DFT results

V at the coincidence interface of Cu(111) with N-terminated TiN(111), one solute atom per 0.66 nm², matched at 4:3 surface cells, rotated by 30°, TiN strained by -2.4% and -2.4% / r²SCAN (remark: not checked against measurements; an idealized interface, with no sites tried inside the TiN; the two sides sheared, so it depends on the coverage) / free-surface segregation energy of a substitutional solute in bulk copper, segregated to the TiN fracture surface (negative if bound) -3.50 eV